{"formula": "Th2Co12Ni5", "sg": "No. 166", "xc": "r2SCAN", "formation energy [eV/atom]": -0.1}
{"formula": "YMnGe", "sg": "No. 194", "xc": "r2SCAN", "formation energy [eV/atom]": -0.6}
{"formula": "KSrTiOsO6", "sg": "No. 216", "xc": "r2SCAN+U", "formation energy [eV/atom]": -2.5}
{"formula": "BaHg2In2", "sg": "I4/mmm", "xc": "r2SCAN", "formation energy [eV/atom]": -0.5}
{"formula": "Si4B28O29S14", "sg": "P3", "xc": "r2SCAN+rVV10", "formation energy [eV/atom]": -1.8}
{"formula": "NbNS", "sg": "Pmmn", "xc": "r2SCAN+rVV10", "formation energy [eV/atom]": -1.1}
{"formula": "NaAlC", "sg": "No. 194", "xc": "r2SCAN", "formation energy [eV/atom]": 0.1}
{"formula": "MgAuF7", "sg": "No. 74", "xc": "r2SCAN", "formation energy [eV/atom]": -1.9}
{"formula": "PtTiF6", "sg": "No. 148", "xc": "r2SCAN", "formation energy [eV/atom]": -2.6}
{"formula": "Cr3(BO3)2", "sg": "No. 12", "xc": "r2SCAN+U", "formation energy [eV/atom]": -2.2}
{"formula": "CaB2O4", "sg": "No. 40", "xc": "r2SCAN", "formation energy [eV/atom]": -2.9, "experiment": "CaB2O4 (orthorhombic): formation enthalpy = -2077 kJ/mol (298 K)"}
{"formula": "K4V2O7", "sg": "No. 1", "xc": "r2SCAN", "formation energy [eV/atom]": -2.5}
{"formula": "Tl2Nb2O7", "sg": "No. 74", "xc": "HSE06", "formation energy [eV/atom]": -2.0}
{"formula": "TlSbSe2", "sg": "No. 11", "xc": "PBE", "formation energy [eV/atom]": -0.3}
{"formula": "FePO4", "sg": "Cc", "xc": "r2SCAN+U", "formation energy [eV/atom]": -2.2, "experiment": "FePO4 (heterosite, Pnma): formation enthalpy = -299.6 kcal/mol"}
{"formula": "cryolite-type Na3DyCl6", "xc": "PBE", "formation energy [eV/atom]": -2.0}